## CH3CH(CH3)OH(ads) → CH3CH(CH2)OH(ads) + H(ads) on Mo(110) at a Cl precoverage of 8.0 nm⁻², 1.12 nm² cell
optB88-vdW//rev-vdW-DF2 results
remark: the same calculation in rev-vdW-DF2 missed its lab check on clean surfaces' barriers; the barrier may be too high, as the path starts above the reactants' lowest state; the layer rearranges into a higher form than its reference, and a lower one may exist
apparent activation energy relative to the gas-phase reactant: 1.15 eV
change in transition-state energy from the clean surface, with both energies relative to the gas: 1.46 eV

## reaction Rh(MeCp)(chd)* → Rh(MeCp)* + chd* on Rh(211) precovered with 7.9 NH per nm², 1.78 nm² cell, chd: 1,3-cyclohexadiene
RPBE//rev-vdW-DF2 results
remark: DFT didn't follow the whole path
apparent activation energy relative to the gas-phase reactant: 2.77 eV

## reaction Ru(CH2CHCH2)2(cod)* → Ru(cyclo[CCH2CH2CHCHCH2CH2CH])(CH2CHCH2)2* + H* on Ru(0001) precovered with 10.1 H per nm², 1.59 nm² cell, cod: 1,5-cyclooctadiene
r2SCAN+rVV10//rev-vdW-DF2 results
remark: the same calculation in rev-vdW-DF2 missed its lab check on clean surfaces' barriers; the search may have missed a lower arrangement of the layer; any barrier to entering the layer is left out
apparent activation energy relative to the gas-phase reactant: -0.46 eV

## Ir(CH2CHCH2)(CO)3* → Ir(CH2CHCH)(CO)3* + H* on Ir(211) precovered with 7.7 CO/nm², 1.82 nm² cell
rev-vdW-DF2 results
remark: this method missed its lab check on clean surfaces' barriers; only an estimate, as no saddle converged
apparent activation energy relative to the gas-phase reactant: -1.56 eV